DFT results

Na<sub>2</sub>Ba<sub>2</sub>B<sub>10</sub>O<sub>19</sub>H<sub>2</sub> in C2, at 300 K by r2SCAN meta-GGA -> ω at 50% κ<sub>ph</sub> accumulation (100 nm grains) 68 1/cm, ω at 90% κ<sub>ph</sub> accumulation (100 nm grains) 426 1/cm
Ga3AlSb4 in P-43m, Sb 3d core level, reference: antimony, in space group 166 by r2SCAN meta-GGA -> BE relative to the VBM 527.67 eV, binding energy shift ΔE<sub>B</sub> -0.53 eV, initial-state contribution to the binding energy shift -0.93 eV, screening contribution to ΔE<sub>B</sub> 0.40 eV